| formula | symmetry | system | experiment | theory | result |
|---|---|---|---|---|---|
| VSe2I2 | C2/m | (11-2) surface | - | r2SCAN+D4 | surface energy 0.14 J/m² |
| Hf3SnC2 | P63/mmc | - | density 12.3 g/cm³ (theoretical density from lattice parameters) | r²SCAN | density 11.94 g/cm³; energy above competing phases -16 meV/atom; cohesive energy 7.21 eV/atom; states at Fermi level 0.26 per eV per atom |